First-principles data

We ran r2SCAN+rVV10 on AlSiTe3 (space group P-31m) and found that its lowest optical vibration at Γ is 69 cm⁻¹, its highest vibration at Γ, with the longitudinal shift is 508 cm⁻¹ and its static permittivity across the layers is 6.75. When Tl6TeS2 (space group P31m, no. 157) is calculated with r2SCAN+rVV10, the lowest optical vibration at Γ is 24 cm⁻¹ and the highest vibration at Γ, with the longitudinal shift is 212 cm⁻¹. We ran r2SCAN+rVV10 on Hg3GeI2 (space group Cmce, no. 64) and found that its lowest optical vibration at Γ is -11 cm⁻¹ and its highest vibration at Γ, with the longitudinal shift is 257 cm⁻¹. We ran r2SCAN+rVV10 on Mg5Te4S (space group I-4m2) and found that its lowest optical vibration at Γ is 41 cm⁻¹, its highest vibration at Γ, with the longitudinal shift is 336 cm⁻¹ and its mean frequency of the polar vibrations is 258 cm⁻¹. When Ca2FeNbO6 (space group P21/c, no. 14) is calculated with r²SCAN, the lowest optical vibration at Γ is 105 cm⁻¹. When Ag2MnSiS4 (space group I-4, no. 82) is calculated with r²SCAN, the lowest optical vibration at Γ is 29 cm⁻¹. When In2V2O7 (space group C2/m, no. 12) is calculated with r2SCAN+U, the lowest optical vibration at Γ is 110 cm⁻¹. We ran r²SCAN on SrGd2O4 (space group Pnma, no. 62) and found that its lowest optical vibration at Γ is 53 cm⁻¹.